Simulation summary

r2SCAN+rVV10 run on C25H34O3 (P1, No. 1) finished: DOS effective mass md* of the conduction band = 13 mₑ, effective density of states in the conduction band at 300 K = 1.1e+21 per cm³, gap to the next-higher conduction band = 1.28 eV, valence-band hole effective mass = 5.1 mₑ, hole DOS mass mdh = 5.7 mₑ, VB effective density of states at 300 K = 3.4e+20 per cm³
r2SCAN+rVV10 run on C18H30Ag6N4O18S2 (P-1, No. 2) finished: DOS effective mass md* of the conduction band = 5.4 mₑ, effective density of states in the conduction band at 300 K = 3.1e+20 per cm³, gap to the next-higher conduction band = 0.94 eV, valence-band hole effective mass = 3.9 mₑ, hole DOS mass mdh = 4.7 mₑ, VB effective density of states at 300 K = 2.5e+20 per cm³
r2SCAN+U+rVV10 run on MnAl2I6Cl2 (C2/m, No. 12) finished: DOS effective mass md* of the conduction band = 4.7 mₑ, effective density of states in the conduction band at 300 K = 2.6e+20 per cm³, separation between the lowest conduction band and the next one of the same spin = 0.11 eV, valence-band hole effective mass = 2.4 mₑ, hole DOS mass mdh = 2.3 mₑ, VB effective density of states at 300 K = 8.9e+19 per cm³
r2SCAN+rVV10 run on KNaThBr6 (P-31c, No. 163) finished: DOS effective mass md* of the conduction band = 35 mₑ, effective density of states in the conduction band at 300 K = 5.3e+21 per cm³, gap to the next-higher conduction band = 0.00 eV, valence-band hole effective mass = 9.8 mₑ, hole DOS mass mdh = 24 mₑ, VB effective density of states at 300 K = 3e+21 per cm³
r2SCAN+U run on Rb2Fe4O7 (P-31m, No. 162) finished: DOS effective mass md* of the conduction band = 10 mₑ, effective density of states in the conduction band at 300 K = 8.2e+20 per cm³, separation between the lowest conduction band and the next one of the same spin = 0.02 eV, valence-band hole effective mass = 2.0 mₑ, hole DOS mass mdh = 4.0 mₑ, VB effective density of states at 300 K = 2e+20 per cm³
r2SCAN+rVV10 run on HgGaCl3 (P2_1, No. 4) finished: DOS effective mass md* of the conduction band = 0.76 mₑ, effective density of states in the conduction band at 300 K = 1.6e+19 per cm³, gap to the next-higher conduction band = 0.66 eV, valence-band hole effective mass = 2.3 mₑ, hole DOS mass mdh = 4.7 mₑ, VB effective density of states at 300 K = 2.5e+20 per cm³
r²SCAN run on TlS2IO8 (C2/m) finished: DOS effective mass md* of the conduction band = 5.9 mₑ, effective density of states in the conduction band at 300 K = 3.6e+20 per cm³, gap to the next-higher conduction band = 0.51 eV, valence-band hole effective mass = 4.9 mₑ, hole DOS mass mdh = 8.6 mₑ, VB effective density of states at 300 K = 6.4e+20 per cm³
r²SCAN run on β-K2SO4-type Cs2SeO4 finished: DOS effective mass md* of the conduction band = 0.52 mₑ, effective density of states in the conduction band at 300 K = 9.5e+18 per cm³, gap to the next-higher conduction band = 0.73 eV, valence-band hole effective mass = 13 mₑ, hole DOS mass mdh = 16 mₑ, VB effective density of states at 300 K = 1.6e+21 per cm³
r2SCAN+rVV10 run on C3H14AgClN6OS3 (P-1, No. 2) finished: DOS effective mass md* of the conduction band = 3.1 mₑ, effective density of states in the conduction band at 300 K = 1.4e+20 per cm³, gap to the next-higher conduction band = 0.25 eV, valence-band hole effective mass = 5.4 mₑ, hole DOS mass mdh = 7.2 mₑ, VB effective density of states at 300 K = 4.8e+20 per cm³
r²SCAN run on Sr3Al2P4 (C2/c, No. 15) finished: DOS effective mass md* of the conduction band = 0.82 mₑ, effective density of states in the conduction band at 300 K = 1.9e+19 per cm³, gap to the next-higher conduction band = 0.09 eV, valence-band hole effective mass = 0.50 mₑ, hole DOS mass mdh = 0.65 mₑ, VB effective density of states at 300 K = 1.3e+19 per cm³
r2SCAN+rVV10 run on Cs3Ba2PaS6 (C2/m) finished: DOS effective mass md* of the conduction band = 17 mₑ, effective density of states in the conduction band at 300 K = 1.8e+21 per cm³, gap to the next-higher conduction band = 0.16 eV, valence-band hole effective mass = 2.9 mₑ, hole DOS mass mdh = 8.1 mₑ, VB effective density of states at 300 K = 5.8e+20 per cm³
r2SCAN+U+rVV10 run on MnZrF6·5H2O (C2) finished: DOS effective mass md* of the conduction band = 15 mₑ, effective density of states in the conduction band at 300 K = 1.5e+21 per cm³, separation between the lowest conduction band and the next one of the same spin = 0.11 eV, hole DOS mass mdh = 26 mₑ, VB effective density of states at 300 K = 3.3e+21 per cm³, ΔE to next VB (same spin) = 0.12 eV
r²SCAN run on Sr3Hf2TiO9 (P-3m1, No. 164) finished: DOS effective mass md* of the conduction band = 2.2 mₑ, effective density of states in the conduction band at 300 K = 8.4e+19 per cm³, gap to the next-higher conduction band = 0.00 eV, valence-band hole effective mass = 2.0 mₑ, hole DOS mass mdh = 5.4 mₑ, VB effective density of states at 300 K = 3.2e+20 per cm³
r²SCAN run on ordered In0.5Al0.5N (Pna2_1, No. 33) finished: DOS effective mass md* of the conduction band = 0.22 mₑ, effective density of states in the conduction band at 300 K = 2.6e+18 per cm³, gap to the next-higher conduction band = 2.51 eV, valence-band hole effective mass = 2.1 mₑ, hole DOS mass mdh = 3.0 mₑ, VB effective density of states at 300 K = 1.3e+20 per cm³
r²SCAN run on NaMg2AlS4 (I-42m, No. 121) finished: DOS effective mass md* of the conduction band = 0.30 mₑ, effective density of states in the conduction band at 300 K = 4e+18 per cm³, gap to the next-higher conduction band = 0.15 eV, valence-band hole effective mass = 3.1 mₑ, hole DOS mass mdh = 7.7 mₑ, VB effective density of states at 300 K = 5.4e+20 per cm³
r²SCAN run on Cs3SrHg2F9 (P-3m1, No. 164) finished: DOS effective mass md* of the conduction band = 0.55 mₑ, effective density of states in the conduction band at 300 K = 1e+19 per cm³, gap to the next-higher conduction band = 2.34 eV, valence-band hole effective mass = 2.1 mₑ, hole DOS mass mdh = 10 mₑ, VB effective density of states at 300 K = 8.4e+20 per cm³